DFT results

| Crystal | System | Functional | Remark | Zn 2p3/2 BE shift from the substrate signal [eV] | Initial-state component of the Zn 2p3/2 binding energy shift with respect to the substrate line [eV] |
|---|---|---|---|---|---|
| hydroxylated (0001) slab of wurtzite ZnO (bridging OH: 5.6 nm⁻²) | surface Zn atom (bonded to 3 O, and to N of the adsorbate; 1.3 Å below the adsorbate-free surface's top heavy atom) beside intact adsorbed HNMe2, coverage 0.92 × 10¹⁴ cm⁻² | r²SCAN ΔSCF on r²SCAN+rVV10 geometries | the slab has an unscreened polarization field; the slab's own field lowers the top's lines by roughly 0.2 eV against the substrate's; a bond of the surface opens | 0.21 | 0.18 |